At the CCSD(T)//ωB97X-D3(BJ) level, the gas-phase dissociative electron attachment e⁻ + SiMe2(OH)2 → SiMe2(OH)⁻ + OH (remark: not checked against measurements) shows a thermodynamic threshold energy at 0 K of 4.80 eV.
At the CCSD(T)//ωB97X-D3(BJ) level, the gas-phase ion-pair formation e⁻ + Ta(O)Me2 → Ta(O)Me⁺ + CH3⁻ + e⁻ (remark: not checked against measurements) shows a thermodynamic threshold energy at 0 K of 10.54 eV.
At the B2GP-PLYP-D3(BJ)//ωB97X-D3(BJ) level, the gas-phase dissociative ionization e⁻ + SiCl2I → SiCl2 + I⁺ + 2 e⁻ (remark: not checked against measurements) shows a thermodynamic threshold energy at 0 K of 11.72 eV.
At the harmonic transition-state theory on optB88-vdW//rev-vdW-DF2 level, the conversion of N2H4* and F* to NH2NH* and HF* on the mixed Mo–N termination of β-Mo2N(001) (remark: the same calculation in rev-vdW-DF2 missed its lab check on barriers; a lower minimum lies just before the saddle) shows a log₁₀(k1/s⁻¹), forward step, per site with θ = 1 for each adsorbed reactant, T = 200 °C of 2.2, a log₁₀(k1/s⁻¹), forward step, per site with θ = 1 for each adsorbed reactant, T = 300 °C of 4.1 and a log₁₀(k1/s⁻¹), forward step, per site with θ = 1 for each adsorbed reactant, T = 400 °C of 5.5.